DFT results

* La,H-codoped monoclinic ZrO$_{2}$ (P21/c) with La on 6.25% of cation sites and H on 3.12% of anion sites, cell and ions relaxed to zero stress, single Zr$_{30}$La$_{2}$O$_{62}$H$_{2}$ SQS cell: r2SCAN+rVV10 effective CN of H 2.9, d$_{mean}$(H), bond length 2.089 Å
* Sc/H co-substituted tetragonal HfO$_{2}$ of space group P42/nmc, with Sc on 3.12% of cation sites and H on 1.56% of anion sites, cell and ions relaxed to zero stress, single Hf$_{31}$ScO$_{63}$H SQS cell: r2SCAN+rVV10 effective CN of H 2.4, d$_{mean}$(H), bond length 2.093 Å